DFT results

(001)-oriented NdO6SbSr2 surface in P2_1/c, No. 14, outermost layer 2 O, subsurface NdSb, from the bulk band edges | HSE06 (remark: 4f levels left out) | electron affinity 0.8 eV
BN in F-43m, No. 216, diffusion of interstitial Be, zinc-blende, charge state +2 | r²SCAN | E_m (3D) 1.92 eV
kyanite (Al2O5Si) in P-1, No. 2, (001)-oriented surface, outermost layer 2 O, subsurface Al and O | r²SCAN | surface energy 1.2 J m-2
stannite Cu2CdSiTe4 in I-42m, Cu on Cd's site, in the growth that favours it most | r²SCAN+rVV10 with HSE06 band edges | defect formation enthalpy with the Fermi energy at midgap -0.06 eV
(111)-oriented Ag2CuTe4V surface in P-42m, No. 111, outermost layer V, subsurface Te and, on the other side, outermost layer Ag2Cu, subsurface 3 Te | r²SCAN+rVV10 | average surface energy of the two slab faces 0.56 J m-2 | average isotropic surface stress (positive = tensile) 0.2 N/m
LiBaAs in P-6m2, O on As's site | r²SCAN+rVV10 with HSE06 band edges | (0/+1) thermodynamic transition level above the valence band edge 1.22 eV | (0/+1) thermodynamic transition level below the conduction band edge 0.01 eV
Cl6MnPt in C2, No. 5 | r²SCAN+U+rVV10 | E_vac − E_CBM (monolayer) 5.35 eV | net moment μ_net of the free-standing layer 5 μB per formula unit | monolayer thickness t (top to bottom atomic plane) 2.72 Å | bulk interlayer spacing 5.74 Å | minimum interatomic separation between neighbouring layers 3.56 Å
Ba2MnO3 in C2/c, No. 15, neutral Ba vacancy defect, at (0.23, 0.21, 0.35), Wyckoff 8f, μ_Ba at the Ba-rich limit | r²SCAN+U | E_form 4.3 eV
diamond cubic Si in Fd-3m, Sb on Si's site next to Se on Si's site | HSE06 | (+1/+2) thermodynamic transition level above the valence band edge 0.02 eV | (+1/+2) thermodynamic transition level below the conduction band edge 1.12 eV | (0/+1) thermodynamic transition level above the valence band edge 1.02 eV | (0/+1) thermodynamic transition level below the conduction band edge 0.12 eV
BaP3Pt2 in P2_1/c, No. 14, Si-for-P substitution, Wyckoff 4e, fractional coordinates (0.28, 0.62, 0.58), defect formation energy minimized over allowed chemical potentials | r²SCAN with HSE06 band edges (remark: further charges may be stable) | formation energy (charge +1, Fermi level at VBM) 0.41 eV | formation energy (charge -1, Fermi level at VBM) 0.98 eV
Ga7AlAs8 in F-43m, O on As's site, site 16e at 0.38 0.38 0.38, in the growth that favours it most | r²SCAN with HSE06 band edges | defect formation enthalpy with the Fermi energy at midgap 3.71 eV
SrZn2(AsO4)2 in P21/c, As on Zn's site, site 4e at 0.43 0.07 0.72, in the growth that favours it most | r²SCAN with HSE06 band edges (remark: further charges may be stable) | defect formation enthalpy with the Fermi energy at midgap 1.15 eV
O9S2Zn3 in P2_1/m, No. 11, C-for-O substitution, Wyckoff 2e, fractional coordinates (0.63, 0.25, 0.26), defect formation energy minimized over allowed chemical potentials | r²SCAN with HSE06 band edges | formation energy (charge +2, Fermi level at VBM) 0.26 eV | formation energy (charge +1, Fermi level at VBM) 2.01 eV | formation energy (charge 0, Fermi level at VBM) 4.40 eV | formation energy (charge -1, Fermi level at VBM) 8.44 eV | formation energy (charge -2, Fermi level at VBM) 12.68 eV
(31-1)-oriented C3Cr2Hf2 surface in C2/m, No. 12, outermost layer Cr, subsurface Hf2C3 | r²SCAN | surface energy 1.9 J m-2
H-BLaO3 in P2_1/m, No. 11, Si-for-B substitution, at the allowed chemical potentials that minimize its formation energy | r²SCAN with HSE06 band edges | defect formation enthalpy with the Fermi energy at midgap 1.15 eV
Cs3Y(PO4)2 in P21, V on Y's site, site 2a at 0.16 0.15 0.66 | HSE06 | (+1/+2) thermodynamic transition level above the valence band edge 0.73 eV | (+1/+2) thermodynamic transition level below the conduction band edge 5.52 eV | (0/+1) thermodynamic transition level above the valence band edge 2.05 eV | (0/+1) thermodynamic transition level below the conduction band edge 4.20 eV | (-1/0) thermodynamic transition level above the valence band edge 4.06 eV | (-1/0) thermodynamic transition level below the conduction band edge 2.20 eV